Computed values

θ-Al2O3, pair made of N at the O position and N at the O position, charge +1, spin 1/2, on the O site with 3 Al at a mean 1.79 Å and the O site with 3 Al at a mean 1.79 Å, about C2h symmetry, nucleus: N with 1 N at 1.39 Å and 3 Al at 1.99 to 2.04 Å, part of the defect and with the most spin, mean of 2 alike by DD-PBE0 on HSE06 geometries (remark: this charge is never the stable one) => isotropic ¹⁴N hyperfine coupling a 12.1 MHz, axial ¹⁴N hyperfine coupling b (A∥ = a + 2b) 21.8 MHz, quadrupole coupling eQVzz/h of ¹⁴N -4.72 MHz, net spin on the atom (in its Voronoi cell) 0.402 electrons
amorphous InGaZnO_x (In/Ga/Zn molar ratio 1/4/1), O atom (bonded to 3 Ga at 1.84 to 1.98 Å), melt-quench model no. 6, without defects by HSE06 on r2SCAN geometries (remark: such values missed their lab check; a learned potential made the glass; the sign means little, as η is near 1) => quadrupole coupling C_Q of ¹⁷O 3.94 MHz
the reaction Cu(P(CH3)3)(acac)* → Cu(CH3C(O)CHC(CH2)O)(P(CH3)3)* + H* on Al-terminated θ-CuAl2(001) precovered with 1.6 acac per nm², 1.83 nm² cell, acac: acetylacetonate by r2SCAN+rVV10//rev-vdW-DF2 (remark: the same calculation in rev-vdW-DF2 missed its lab check on clean surfaces' barriers; the surface itself rearranges) => energy of the transition state less that on the clean surface, both relative to the gas -0.10 eV
amorphous In-Ga oxide (In:Ga = 2:1), Ga atom (bonded to 5 O at 1.85 to 2.06 Å), defect-free, quenched sample 4 by HSE06 on r2SCAN geometries (remark: such values missed their lab check; a learned potential made the glass) => quadrupole coupling C_Q of ⁷¹Ga -9.8 MHz
amorphous gallium zinc oxide with an atomic Ga:Zn ratio of 1:2, O atom (bonded to 3 Ga; 3.80 Å from the defect) at an O vacancy holding one H (charge +1; as H on metal; the missing O was bonded to 2 Ga and 1 Zn; nearest metals Ga at 2.1 Å, Zn at 2.3 Å, Ga at 2.4 Å, Ga at 3.0 Å and Zn at 3.2 Å) by LAK on r2SCAN geometries (remark: such values missed their lab check; a learned potential made the glass; includes a lasting rearrangement of the glass) => quadrupole coupling C_Q of ¹⁷O 4.10 MHz
conversion of HBr and Zn(OH)(TeH)(H2O)2 to ZnBr(OH)(H2O)2 and TeH2 in an aqueous medium, non-ionized species at 1 mol·L⁻¹ in pure water, solvent not modeled explicitly by DLPNO-CCSD(T)/CBS//B3LYP-D4 plus ωB97M-V/SMD solvation (remark: checked against only a few measurements) => Gibbs energy of reaction at 25 °C -47.7 kJ/mol
amorphous La2Si2O7, one N2 molecule, at one cell's bottleneck, centred 1.9 Å from the nearest atom of the undisturbed glass, closest contact N to O 2.39 Å by transition-state theory on r2SCAN+rVV10 (remark: not checked against measurements; a learned potential made the glass; bonds of the glass change; what the saddle joins is unconfirmed; a lower path may be missing; the top is approximate, as no saddle converged; uncertain by an order of magnitude or more; a real film may be far more permeable) => log10 of the permeability in mol/(m s Pa) (that cell's, dilute gas, 25 °C) -53.8, log10 of the permeability in mol/(m s Pa) (that cell's, dilute gas, 200 °C) -39.8, log10 of the permeability in mol/(m s Pa) (that cell's, dilute gas, 400 °C) -32.7, log10 of the permeability in mol/(m s Pa) (that cell's, dilute gas, 900 °C) -25.4
amorphous gallium zinc oxide with an atomic Ga:Zn ratio of 1:1, Ga atom (bonded to 4 O; 3.66 Å from the defect) at interstitial H (charge -1; as a hydroxyl; nearest metals Ga at 2.5 Å, Zn at 2.6 Å, Zn at 2.7 Å, Ga at 2.7 Å and Ga at 3.6 Å) by HSE06 on r2SCAN geometries (remark: such values missed their lab check; a learned potential made the glass; metals trap two of the electrons; includes a lasting rearrangement of the glass) => quadrupole coupling C_Q of ⁷¹Ga 27.2 MHz
reaction Al(hfac)(CH3)2* → Al(hfac)(CH3)* + CH3* on Rh(111), hfac: hexafluoroacetylacetonate by rev-vdW-DF2 (remark: this method missed its lab check; a bond is so stretched that an adsorbate may be little more than its pieces) => activation barrier from the adsorbed reactant 0.14 eV
Nb at the Rh(111)/α-Al2O3(0001) coincidence interface with Al-terminated α-Al2O3, solute at the most compressed of the Rh sites, 0.75 nm² of interface per solute, matching 3:1 surface unit cells, rotated 30°, Al2O3 at -2.2% and -2.2% strain by r2SCAN (remark: not checked against measurements; an idealized interface, with no sites tried inside the Al2O3; the cell's two interfaces act on each other across the thin layer; a lower structure may exist; the host has moments that may be an artifact) => segregation energy from a substitutional site in bulk Rh (negative if bound) 0.17 eV
m-HfO2, pair made of Sn at the Hf position and Lu at the Hf position, charge +1, spin 1, about C1 symmetry, nucleus: O with 3 Hf at 2.05 to 2.21 Å, 2.58 Å from the atom with the most spin by HSE06 => isotropic ¹⁷O hyperfine coupling a -8.97 MHz, axial ¹⁷O hyperfine coupling b (A∥ = a + 2b) -8.45 MHz, quadrupole coupling eQVzz/h of ¹⁷O -2.24 MHz, field-gradient asymmetry η 0.71, net spin on the atom (in its Voronoi cell) 0.098 electrons, net s spin on the atom (in its PAW sphere) 0.003 electrons
ordered inverse spinel Zn2SnO4 (P4_122, tetragonal), Re at the Zn position, lattice site of multiplicity 4 and Wyckoff letter a, bonded to 6 O, bond lengths averaging 2.13 Å by r2SCAN with HSE06 band edges (remark: an unsure finite-size correction) => zero phonon line (electron capture at charge +3) 2.16 eV, relaxation energy (electron capture at charge +3) 0.90 eV, mean phonon energy (electron capture at charge +3) 71 meV, lower bound on the Huang Rhys factor (electron capture at charge +3) 12.7, classical barrier to nonradiative capture (electron capture at charge +3) 0.45 eV, emission width at 300 K (electron capture at charge +3) 0.63 eV